Calculated properties

## GaGe14As [F-43m]
r²SCAN results
volume: 23.0 Å3/atom

## tetragonal Cl₂Cs₂I₄Pt [P4₂/mnm, tetragonal]
r²SCAN results
volume: 39.7 Å3/atom

## tetragonal B₆Ca₂O₁₁ [P4bm, tetragonal]
r²SCAN results
volume: 8.7 Å3/atom

## Dy2Pd3Sb4 [P4bm], no spin
r2SCAN+rVV10 results
volume: 22.0 Å3/atom

## monoclinic AuGeSn₅ [Cm, monoclinic]
r²SCAN results
volume: 27.6 Å3/atom

## hexagonal Ca₃Cu₄Ti₃ [P6₃/m, hexagonal]
r²SCAN results
volume: 21.9 Å3/atom

## trigonal O₉SeTe₂ [P-3c1, trigonal]
r2SCAN+rVV10 results
volume: 10.6 Å3/atom

## triclinic BiNbO₅ [P-1, triclinic]
r2SCAN+rVV10 results
volume: 13.8 Å3/atom

## hexagonal C₃Nb₂Ta [P6₃/mcm, hexagonal]
r²SCAN results
volume: 11.2 Å3/atom

## hexagonal FeN₆P₃ [P-62c, hexagonal]
r2SCAN+rVV10 results
volume: 11.6 Å3/atom

## monoclinic AgSbTe [P2₁/m, monoclinic]
r2SCAN+rVV10 results
volume: 29.3 Å3/atom

## LiY2TaS6 [Pnma], no spin
r2SCAN+rVV10 results
volume: 21.4 Å3/atom

## monoclinic Fe₉Mn₃O₁₆ [Cm, monoclinic]
r2SCAN+U results
volume: 11.1 Å3/atom

## tetragonal Be₂GaMnNi₄ [P4/mmm, tetragonal]
r²SCAN results
volume: 10.3 Å3/atom

## triclinic AgBi₂NiZn [P1, triclinic]
r2SCAN+rVV10 results
volume: 22.6 Å3/atom

## tetragonal Co₄Ni₄Pd [I4/mmm, tetragonal]
r²SCAN results
volume: 11.1 Å3/atom